First-principles data

1. Li3Mn2As2 in P4mm: r2SCAN meta-GGA calculated band gap 0.00 eV
2. Mn2Hg15S3 in C2/m: r2SCAN+rVV10 calculated band gap 0.00 eV
3. stannite copper cadmium tin selenide in I-42m: HSE06 with spin-orbit coupling calculated band gap 0.56 eV [experiment: band gap 0.94 eV (stannite, 300 K, direct, average or recommended value)]
4. CaCN2 (calcium cyanamide) in R-3m: HSE06 hybrid DFT calculated band gap 4.82 eV